[HSE06-D3(BJ) on r²SCAN+rVV10 geometries] a 5-layer stack of WS2 in AbA BcB CaC AcA CbC stacking, sites lettered from the bottom, anions in capitals (remark: not checked against measurements): electrostatic potential of the top vacuum region relative to the bottom one = -146.3 mV, 2D electric polarization along the upward surface normal = -1.295 pC/m
[HSE06-D3(BJ) on r²SCAN+rVV10 geometries] bilayer of α-In2Se3 (fourfold side down) in AbBcA BcCaB stacking, stacking listed bottom to top, anions in uppercase (remark: not checked against measurements; a layer's own planes slip at some shifts, so it may keep its form only by symmetry): electrostatic potential of the top vacuum region relative to the bottom one = -2768.2 mV
[HSE06-D3(BJ) on r²SCAN+rVV10 geometries] bilayer of WSSe (S-W-Se from the bottom) on MoSSe (Se-Mo-S from the bottom) in AbA CbC stacking, registry given bottom first, anions in caps, strained to a shared lattice constant a (remark: not checked against measurements): electrostatic potential of the top vacuum region relative to the bottom one = -8.4 mV
[optB86b-vdW] two-layer vdW heterostructure stacked AbA CaC with WSe₂ beneath H-MoSTe (S-Mo-Te from the bottom), registry given bottom first, anions in caps, strained to a shared lattice constant a (remark: not checked against measurements): electrostatic potential of the top vacuum region relative to the bottom one = 1402.2 mV, interlayer shear phonon frequency with the layers treated as rigid = 15.4 cm^-1, layer-breathing mode (LBM) frequency for rigid layers = 28.0 cm^-1